Q: What does r2SCAN+rVV10 give for C₇H₅NOS [P1̄]?
A: The number of electrons in occupied 2p states per N atom is 3.7, the centre of gravity of the occupied N 2p states with respect to the top of the valence band is -5.77 eV, the number of electrons in occupied 3p states per S atom is 3.6 and the centre of gravity of the occupied S 3p states with respect to the top of the valence band is -3.87 eV.

Task: estimate the r²SCAN result for HfSi₂Y₂ [P4/mbm].
Answer: number of electrons in occupied 4d states per Y atom 2.2, normalized first moment of the occupied Y 4d projected density of states about E_F -2.03 eV, number of electrons in occupied 5d states per Hf atom 2.8, normalized first moment of the occupied Hf 5d projected density of states about E_F -1.47 eV, number of electrons in occupied 3p states per Si atom 3.1 and normalized first moment of the occupied Si 3p projected density of states about E_F -2.57 eV

Task: estimate the r2SCAN+rVV10 result for EuK₂MgSb₂ [Pmc2₁].
Answer: V_zz(Eu) 5.34 ×10²¹ V/m², EFG asymmetry parameter η at the Eu site 0.12, size of the Eu NMR quadrupolar coupling C_Q 116 MHz, frequency of the uppermost Eu NQR line 34.9 MHz, V_zz(Mg) -0.72 ×10²¹ V/m² and EFG asymmetry parameter η at the Mg site 0.82

Q: What does r²SCAN give for BaPdSr₃ [Pm3̄m]?
A: The average volume of barium atoms by Bader partitioning is 57.5 Å3, the average volume of strontium atoms by Bader partitioning is 34.0 Å3 and the average volume of palladium atoms by Bader partitioning is 61.2 Å3.

Task: estimate the r²SCAN result for La₆O₁₂Ta [R3̄].
Answer: unscreened plasma frequency 0.68 eV, root-mean-square Fermi velocity 0.67 ×10⁵ m/s, interconnect figure of merit ρλ 77.5 ×10⁻¹⁶ Ω m², lowest free-carrier plasma energy 0.42 eV, largest intraband plasma frequency 0.78 eV and resistivity–mean free path product along the best axis 60.5 ×10⁻¹⁶ Ω m²

Q: What does r²SCAN give for KLi₆O₆Sb [R3̄m]?
A: The avg. Bader charge (K) is 0.81 e, the avg. Bader charge (Li) is 0.88 e, the avg. Bader charge (Sb) is 2.99 e and the avg. Bader charge (O) is -1.51 e.

Task: estimate the r²SCAN result for AuMn₂Pd₅ [Pbam].
Answer: V_zz(Mn) -0.23 ×10²¹ V/m², EFG asymmetry parameter η at the Mn site 0.02, size of the Mn NMR quadrupolar coupling C_Q 1.80 MHz and frequency of the uppermost Mn NQR line 0.539 MHz

Task: estimate the r²SCAN result for Sc4Ni3Au [R-3m].
Answer: bulk modulus 114 GPa

Q: What does r2SCAN+rVV10 give for Br₂RhTh₂ [R3̄m]?
A: The Fermi-level density of states g(E_F) in the presence of SOC is 0.63 per eV per atom.

Task: estimate the r2SCAN+rVV10 result for MgCdTeSe [R3m].
Answer: K/G 3.03, speed of longitudinal sound waves 3.70 km/s, S-wave velocity V_S 1.77 km/s, average elastic wave velocity v_m 1.99 km/s, θ_Debye 190 K and minimum lattice thermal conductivity κ_min 0.41 W/(m K)

Q: What does r²SCAN give for CoV₈ [I4/mmm]?
A: The m(Co) is -1.08 μB.

Q: What does r2SCAN+rVV10 give for KTlCdBr6 [P312]?
A: The E_f is -1.04 eV per atom.

Task: estimate the r²SCAN result for Ca3MnN4 [Pnma].
Answer: number of electrons in occupied 3d states per Mn atom 5.1, normalized first moment of the occupied Mn 3d projected density of states about E_F -4.67 eV, number of electrons in occupied 2p states per N atom 4.4 and normalized first moment of the occupied N 2p projected density of states about E_F -3.34 eV

Task: estimate the r²SCAN result for Co₃La₈Ni₂ [C2/m].
Answer: V_zz(Ni) -4.35 ×10²¹ V/m², EFG asymmetry parameter η at the Ni site 0.71, size of the Ni NMR quadrupolar coupling C_Q 17.0 MHz and frequency of the uppermost Ni NQR line 9.21 MHz

Task: estimate the r²SCAN result for O₉Re₂Sm₃ [P1̄].
Answer: avg. Bader charge (Sm) 2.26 e, avg. Bader charge (Re) 2.19 e and avg. Bader charge (O) -1.24 e

Task: estimate the r2SCAN+rVV10 result for C13H22O2 [Cc].
Answer: DOS effective mass m_d* of the conduction band 7.4 m_e, conduction band effective density of states N_c at room temperature 5e+20 cm⁻³, E_CB2 − E_CB1 0.00 eV, hole effective mass m_h* 5.8 m_e, density of states effective mass of holes 5.3 m_e and 300 K effective density of valence-band states N_V 3e+20 cm⁻³